Q: What does r2SCAN meta-GGA give for K substituting for Ba in BaPtBi3 in P1 (1 in 6)?
A: The average DOS within approximately ±0.4 eV of the Fermi level is 0.471 states/eV per atom.